Calculations on CGe4Si5 (space group I-4, #82) with r²SCAN yield a hole conductivity effective mass (directional harmonic mean) of 0.266 mₑ. Calculations on AgAsLi2SSe3 (space group Cm, #8) with PET-MAD-S 1.6 (machine-learned potential) yield a compression modulus of 35 GPa.